{"compound": "clean molybdenum (110) surface", "system": "reaction [C4H10N]* + MoO2Cl2 → Cl* + [C4H10N]MoO2Cl* at a full inhibitor layer of butylamine (bound by BuNH2 → C4H10N* + ½ H2; 5.9 per nm²), less one molecule per cell,, 1.54 nm² cell, gas at 10 Pa", "method": "transition-state theory on r2SCAN+rVV10", "remark": "not checked against measurements; from a constrained structure, not a true saddle; other bonds change too; the adsorbed precursor is ionized, so this holds only at about one per cell; the top may be a constrained point on the way into the layer; with estimated vibrations", "lg(r_net / s⁻¹) per site, competing pathways excluded, T = 250 °C": 2.1, "lg(r_net / s⁻¹) per site, competing pathways excluded, T = 400 °C": 1.5, "lg(r_net / s⁻¹) per site, competing pathways excluded, T = 550 °C": 1.2}
{"compound": "amorphous HfO2 with 6.7 OH per 100 Å² of surface", "system": "reaction HfCl4 → HfCl3* + Cl* at a full inhibitor layer of trimethoxy(phenyl)silane (bound by SiPh(OMe)3 + H* → SiC8H11O2* + CH4O; 2.5 per nm²), 1.19 nm² cell, gas at 10 Pa", "method": "transition-state theory on optB88-vdW//r2SCAN+rVV10", "remark": "not checked against measurements; an unconfirmed saddle; one patch of a glass that a learned potential made; the product can fall back, so it assumes a further step that takes 1 s; with estimated vibrations", "lg(r_net / s⁻¹) per site, competing pathways excluded, T = 150 °C": -20.9, "lg(r_net / s⁻¹) per site, competing pathways excluded, T = 250 °C": -19.5, "lg(r_net / s⁻¹) per site, competing pathways excluded, T = 350 °C": -18.5}
{"compound": "clean tungsten (110) surface", "system": "reaction HfCp(NMe2)3 → Hf(C5H5)(NMe2)2* + NMe2* (HfCp(NMe2)3 = (cyclopentadienyl)tris(dimethylamido)hafnium) at a full inhibitor layer of butylphosphonic acid (bound by BuPO3H2 → PC4H10O3* + ½ H2; 5.4 per nm²), 1.48 nm² cell, gas at 10 Pa", "method": "transition-state theory on rev-vdW-DF2//r2SCAN+rVV10", "remark": "not checked against measurements; a surface atom is drawn up, over an unknown barrier; from a constrained structure, not a true saddle; the final products' energy is unknown; with estimated vibrations", "lg(r_net / s⁻¹) per site, competing pathways excluded, T = 150 °C": -117.8, "lg(r_net / s⁻¹) per site, competing pathways excluded, T = 250 °C": -96.6, "lg(r_net / s⁻¹) per site, competing pathways excluded, T = 350 °C": -82.2}
{"compound": "bare TiN(100)", "system": "reaction [C6H6N]* + TiCl4 → Cl* + [C6H6N]TiCl3 at a full inhibitor layer of aniline (bound by aniline → C6H6N* + ½ H2; 4.5 per nm²), 1.78 nm² cell, gas at 10 Pa", "method": "transition-state theory on optB88-vdW//r2SCAN+rVV10", "remark": "not checked against measurements; from a constrained structure, not a true saddle; its electronic state is in doubt; the true top may be higher; with estimated vibrations", "lg(r_net / s⁻¹) per site, competing pathways excluded, T = 150 °C": -26.1, "lg(r_net / s⁻¹) per site, competing pathways excluded, T = 250 °C": -21.4, "lg(r_net / s⁻¹) per site, competing pathways excluded, T = 350 °C": -18.1}
{"compound": "bare Ru(0001)", "system": "reaction HfCpCl3 → Hf(C5H5)Cl2* + Cl* (HfCpCl3 = trichloro(cyclopentadienyl)hafnium) at a full inhibitor layer of aniline (bound by aniline → C6H6N* + ½ H2; 1.9 per nm²), less one molecule per cell,, 1.57 nm² cell, gas at 10 Pa", "method": "transition-state theory on optB88-vdW//r2SCAN+rVV10", "remark": "not checked against measurements; an unconfirmed saddle; the product can fall back, so it assumes a further step that takes 1 s; with estimated vibrations", "lg(r_net / s⁻¹) per site, competing pathways excluded, T = 150 °C": 4.0, "lg(r_net / s⁻¹) per site, competing pathways excluded, T = 250 °C": 3.7, "lg(r_net / s⁻¹) per site, competing pathways excluded, T = 350 °C": 3.3}
{"compound": "NH2/NH-terminated amorphous Si3N4 (4.3 NH2/nm², 4.3 NH/nm²)", "system": "reaction [C2F3O2]* + HfCp(NMe2)3 → NMe2* + [C2F3O2]Hf(C5H5)(NMe2)2 (HfCp(NMe2)3 = (cyclopentadienyl)tris(dimethylamido)hafnium) at a full inhibitor layer of CF3COOH (bound by CF3COOH + NH2* → C2O2F3* + NH3; 3.4 per nm²), less one molecule per cell,, 1.16 nm² cell, gas at 10 Pa", "method": "transition-state theory on HSE06-D3(BJ)//r2SCAN+rVV10", "remark": "not checked against measurements; a higher saddle may lie on the way; an unconfirmed saddle; its edge-sharing tetrahedra may be unusually reactive; one patch of a glass that a learned potential made; the slab has a lower form; with estimated vibrations", "lg(r_net / s⁻¹) per site, competing pathways excluded, T = 150 °C": -38.0, "lg(r_net / s⁻¹) per site, competing pathways excluded, T = 250 °C": -31.9, "lg(r_net / s⁻¹) per site, competing pathways excluded, T = 350 °C": -27.8}
{"compound": "amorphous InGaZnO4 with 6.9 OH per 100 Å² of surface", "system": "reaction O-H* + Ru(tmm)(CO)3 → O-Ru(CO)3(tmm·H)* (Ru(tmm)(CO)3 = tricarbonyl(trimethylenemethane)ruthenium) at a full inhibitor layer of butanethiol (bound by BuSH + OH* → C4H9S* + H2O; 5.2 per nm²), less one molecule per cell,, 1.16 nm² cell, gas at 10 Pa", "method": "transition-state theory on HSE06-D3(BJ)//r2SCAN+rVV10", "remark": "not checked against measurements; a higher saddle may lie on the way; from a constrained structure, not a true saddle; one patch of a glass that a learned potential made; the product can fall back, so it assumes a further step that takes 1 s; the slab has a lower form; with estimated vibrations", "lg(r_net / s⁻¹) per site, competing pathways excluded, T = 150 °C": -41.0, "lg(r_net / s⁻¹) per site, competing pathways excluded, T = 250 °C": -35.8, "lg(r_net / s⁻¹) per site, competing pathways excluded, T = 350 °C": -32.2}
{"compound": "amorphous Al2O3 with 7.2 OH per 100 Å² of surface", "system": "reaction O-H* + AlMe2(OiPr) → O-AlMe2* + iPrOH (AlMe2(OiPr) = isopropoxodimethylaluminium) at a full inhibitor layer of (dimethylamino)trimethylsilane (bound by SiMe3(NMe2) + H* → SiC3H9* + C2H7N; 2.7 per nm²), less one molecule per cell,, 1.11 nm² cell, gas at 10 Pa", "method": "transition-state theory on ωB97M-V//r2SCAN+rVV10", "remark": "not checked against measurements; one patch of a glass that a learned potential made; the slab has a lower form; with estimated vibrations", "lg(r_net / s⁻¹) per site, competing pathways excluded, T = 150 °C": 4.4, "lg(r_net / s⁻¹) per site, competing pathways excluded, T = 250 °C": 4.3, "lg(r_net / s⁻¹) per site, competing pathways excluded, T = 350 °C": 4.3}
{"compound": "clean cobalt (0001) surface", "system": "reaction [C4H7O]* + HfCl4 → Cl* + [C4H7O]HfCl3* at a full inhibitor layer of butanal (bound by butanal → C4H7O* + ½ H2; 6.1 per nm²), 1.47 nm² cell, gas at 10 Pa", "method": "transition-state theory on r2SCAN+rVV10", "remark": "not checked against measurements; a higher saddle may lie on the way; from a constrained structure, not a true saddle; the product can fall back, so it assumes a further step that takes 1 s; the top may be a constrained point on the way into the layer; with estimated vibrations", "lg(r_net / s⁻¹) per site, competing pathways excluded, T = 150 °C": -37.2, "lg(r_net / s⁻¹) per site, competing pathways excluded, T = 250 °C": -32.7, "lg(r_net / s⁻¹) per site, competing pathways excluded, T = 350 °C": -29.6}
{"compound": "amorphous TiO2 with 4.1 OH per 100 Å² of surface", "system": "reaction MoOF4 → MoOF3* + F*, 1.46 nm² cell, gas at 10 Pa", "method": "transition-state theory on ωB97M-V//r2SCAN+rVV10", "remark": "r2SCAN+rVV10 missed its lab check on sticking probabilities; a lower path may exist; one patch of a glass that a learned potential made; the product can fall back, so it assumes a further step that takes 1 s; with estimated vibrations", "lg(r_net / s⁻¹) per site, competing pathways excluded, T = 150 °C": -0.3, "lg(r_net / s⁻¹) per site, competing pathways excluded, T = 250 °C": -1.5, "lg(r_net / s⁻¹) per site, competing pathways excluded, T = 350 °C": -3.5, "lg(r_net / s⁻¹) per site, competing pathways excluded, T = 450 °C": -4.9}
{"compound": "amorphous SiO2 with 4.1 OH per nm²", "system": "reaction O-H* + HfCl4 → O-HfCl3* + HCl at a full inhibitor layer of butanoic acid (bound by nPrCOOH + OH* → C4H7O2* + H2O; 3.4 per nm²), less one molecule per cell,, 1.45 nm² cell, gas at 10 Pa", "method": "transition-state theory on HSE06-D3(BJ)//r2SCAN+rVV10", "remark": "not checked against measurements; an unconfirmed saddle; one patch of a glass that a learned potential made; the separated products may be too high; the slab has a lower form; with estimated vibrations", "lg(r_net / s⁻¹) per site, competing pathways excluded, T = 150 °C": 3.5, "lg(r_net / s⁻¹) per site, competing pathways excluded, T = 250 °C": 4.1, "lg(r_net / s⁻¹) per site, competing pathways excluded, T = 350 °C": 4.1}
{"compound": "amorphous WO3 slab with a surface OH density of 4.1 per nm², modeling the native oxide on tungsten", "system": "reaction O-H* + SiMe3(NMe2) → O-SiMe3* + HNMe2 (SiMe3(NMe2) = (dimethylamino)trimethylsilane), 1.46 nm² cell, gas at 10 Pa", "method": "transition-state theory on optB88-vdW//r2SCAN+rVV10", "remark": "r2SCAN+rVV10 missed its lab check on sticking probabilities; a higher saddle may lie on the way; a lower path may exist; no saddle was found; one patch of a glass that a learned potential made; with estimated vibrations", "lg(r_net / s⁻¹) per site, competing pathways excluded, T = 150 °C": 4.4, "lg(r_net / s⁻¹) per site, competing pathways excluded, T = 250 °C": 4.3, "lg(r_net / s⁻¹) per site, competing pathways excluded, T = 350 °C": 4.2, "lg(r_net / s⁻¹) per site, competing pathways excluded, T = 450 °C": 4.0}
{"compound": "clean copper (111) surface", "system": "reaction Ru(EtCp)2 → C14H17Ru* + H* (by C-H scission; Ru(EtCp)2 = bis(ethylcyclopentadienyl)ruthenium) at a full inhibitor layer of methanethiol (bound by MeSH → CH3S* + ½ H2; 6.1 per nm²), less one molecule per cell,, 1.48 nm² cell, gas at 10 Pa", "method": "transition-state theory on optB88-vdW//r2SCAN+rVV10", "remark": "not checked against measurements; an unconfirmed saddle; assumes that the H is carried off; the inhibitors move aside, over an unknown barrier; with estimated vibrations", "lg(r_net / s⁻¹) per site, competing pathways excluded, T = 150 °C": -12.3, "lg(r_net / s⁻¹) per site, competing pathways excluded, T = 250 °C": -10.1, "lg(r_net / s⁻¹) per site, competing pathways excluded, T = 350 °C": -8.5}
{"compound": "AlN(0001), with NH2 on three in four of the top Al atoms and NH3 on the rest, carrying the product of Ru(tmm)(CO)3 → Ru(tmm)(CO)2* + CO", "system": "reaction Ru(tmm)(CO)2* + H2 → Ru(tmm)(CO)2(H2) (which leaves the surface), 1.00 nm² cell, gas at 10 Pa", "method": "transition-state theory on optB88-vdW//r2SCAN+rVV10", "remark": "not checked against measurements; the polar slab has an unscreened field; the precursor's own reaction is doubtful", "lg(r_net / s⁻¹) per site, competing pathways excluded, T = 150 °C": -4.1, "lg(r_net / s⁻¹) per site, competing pathways excluded, T = 250 °C": -2.5, "lg(r_net / s⁻¹) per site, competing pathways excluded, T = 350 °C": -1.3, "lg(r_net / s⁻¹) per site, competing pathways excluded, T = 450 °C": -0.4}
{"compound": "Cl/Si(100)-(2×1) at one Cl per dimer atom", "system": "reaction SiH3Cl → SiH3* + Cl* (opening one of the surface's Si-Si bonds), 1.18 nm² cell, gas at 10 Pa", "method": "transition-state theory on optB88-vdW//r2SCAN+rVV10", "remark": "r2SCAN+rVV10 missed its lab check on sticking probabilities; the product can fall back, so it assumes a further step that takes 1 s; with estimated vibrations", "lg(r_net / s⁻¹) per site, competing pathways excluded, T = 150 °C": -31.3, "lg(r_net / s⁻¹) per site, competing pathways excluded, T = 250 °C": -27.4, "lg(r_net / s⁻¹) per site, competing pathways excluded, T = 350 °C": -25.0, "lg(r_net / s⁻¹) per site, competing pathways excluded, T = 450 °C": -23.3}
{"compound": "NiAl(110) (clean surface)", "system": "reaction aniline → NHPh* + H* (by N-H scission), 0.92 nm² cell, gas at 10 Pa", "method": "transition-state theory on optB88-vdW//r2SCAN+rVV10", "remark": "r2SCAN+rVV10 missed its lab check on sticking probabilities; assumes that the H is carried off", "lg(r_net / s⁻¹) per site, competing pathways excluded, T = 150 °C": 1.0, "lg(r_net / s⁻¹) per site, competing pathways excluded, T = 250 °C": 0.8, "lg(r_net / s⁻¹) per site, competing pathways excluded, T = 350 °C": 0.6, "lg(r_net / s⁻¹) per site, competing pathways excluded, T = 450 °C": 0.5}
{"compound": "GaN(0001) with 3/4 ML OH and 1/4 ML H2O on the top-layer Ga atoms", "system": "reaction OH* + BuSH → SBu* + H2O (BuSH = butanethiol), 1.05 nm² cell, gas at 10 Pa", "method": "transition-state theory on ωB97M-V//r2SCAN+rVV10", "remark": "r2SCAN+rVV10 missed its lab check on sticking probabilities; a lower path may exist; other bonds change too; the polar slab has an unscreened field; the slab has a lower form", "lg(r_net / s⁻¹) per site, competing pathways excluded, T = 150 °C": -11.6, "lg(r_net / s⁻¹) per site, competing pathways excluded, T = 250 °C": -9.9, "lg(r_net / s⁻¹) per site, competing pathways excluded, T = 350 °C": -8.7, "lg(r_net / s⁻¹) per site, competing pathways excluded, T = 450 °C": -7.9}
{"compound": "native cobalt oxide, modelled as wurtzite CoO(0001) with 5.7 bridging OH/nm²", "system": "reaction O-H* + Ru(EtCp)2 → O-Ru(EtCp)* + EtCpH (Ru(EtCp)2 = bis(ethylcyclopentadienyl)ruthenium) at a full inhibitor layer of acetylacetone (enol) (bound by Hacac + OH* → C5H7O2* + H2O; 2.8 per nm²), 1.40 nm² cell, gas at 10 Pa", "method": "transition-state theory on r2SCAN+rVV10", "remark": "not checked against measurements; a higher saddle may lie on the way; an unconfirmed saddle; other bonds change too; with estimated vibrations", "lg(r_net / s⁻¹) per site, competing pathways excluded, T = 150 °C": -41.5, "lg(r_net / s⁻¹) per site, competing pathways excluded, T = 250 °C": -33.8, "lg(r_net / s⁻¹) per site, competing pathways excluded, T = 350 °C": -28.5}
{"compound": "Cu2O(100) with 5.6×10¹⁴ cm⁻² bridging OH (copper native oxide model)", "system": "reaction HfCl4 → HfCl3* + Cl* at a full inhibitor layer of acetylacetone (enol) (bound by Hacac + OH* → C5H7O2* + H2O; 2.8 per nm²), 1.43 nm² cell, gas at 10 Pa", "method": "transition-state theory on rev-vdW-DF2//r2SCAN+rVV10", "remark": "not checked against measurements; from a constrained structure, not a true saddle; in the adsorbed product the ligand only bridges to the surface; the product can fall back, so it assumes a further step that takes 1 s; the top may be a constrained point on the way into the layer; with estimated vibrations", "lg(r_net / s⁻¹) per site, competing pathways excluded, T = 150 °C": -7.2, "lg(r_net / s⁻¹) per site, competing pathways excluded, T = 250 °C": -8.2, "lg(r_net / s⁻¹) per site, competing pathways excluded, T = 350 °C": -8.9}
{"compound": "hydroxylated monoclinic ZrO2(-111) with 4.5 bridging OH nm⁻²", "system": "reaction O-H* + Hf(NMe2)4 → O-Hf(NMe2)3* + HNMe2 (Hf(NMe2)4 = tetrakis(dimethylamido)hafnium) at a full inhibitor layer of butanal (bound by butanal + H* → C4H9O*; 3.0 per nm²), 1.33 nm² cell, gas at 10 Pa", "method": "transition-state theory on ωB97M-V//r2SCAN+rVV10", "remark": "not checked against measurements; an unconfirmed saddle; the separated products may be too high; with estimated vibrations", "lg(r_net / s⁻¹) per site, competing pathways excluded, T = 150 °C": -9.9, "lg(r_net / s⁻¹) per site, competing pathways excluded, T = 250 °C": -9.4, "lg(r_net / s⁻¹) per site, competing pathways excluded, T = 350 °C": -9.1}
{"compound": "bare Pt(111)", "system": "reaction EtOH → OEt* + H* (by O-H scission; EtOH = ethanol), 1.07 nm² cell, gas at 10 Pa", "method": "transition-state theory on optB88-vdW//r2SCAN+rVV10", "remark": "r2SCAN+rVV10 missed its lab check on sticking probabilities; assumes that the H is carried off; its electronic state is in doubt; with estimated vibrations", "lg(r_net / s⁻¹) per site, competing pathways excluded, T = 150 °C": -0.4, "lg(r_net / s⁻¹) per site, competing pathways excluded, T = 250 °C": -0.3, "lg(r_net / s⁻¹) per site, competing pathways excluded, T = 350 °C": -0.2, "lg(r_net / s⁻¹) per site, competing pathways excluded, T = 450 °C": -0.1}